{"formula": "glassy La0.56Si0.24Al0.2O1.62", "xc": "r2SCAN meta-GGA", "remark": "a learned potential made the glass", "calculated electronic band gap taking tail states into account [eV]": 4.357}
{"formula": "glassy In0.75Hf0.25O1.625", "xc": "r²SCAN+rVV10", "remark": "a learned potential made the glass; this method failed its lab check; its conductivities tend to be low", "600 K thermal conductivity by the Allen-Feldman (AF) method [W/(m·K)]": 0.900}